First-principles data

the reaction TiCl4* + Al* → TiCl3* + AlCl* on Al-terminated γ-TiAl(110) precovered with 17.5 Al per nm² (periodic surface cell of 1.37 square nanometres) was studied in rev-vdW-DF2 (remark: the barrier may be too low, as DFT didn't follow the whole path; DFT didn't follow the whole path), where its Ti-Cl distance in the transition state (breaking bond) equals 2.20 Å, its Cl-Al distance in the transition state (forming bond) equals 6.08 Å, its magnitude of the transition state's imaginary frequency (rigid slab) equals 34 cm-1, its net Bader charge on the adsorbate in the transition state equals -0.68 e and its zero-point correction to the forward barrier equals -0.01 eV.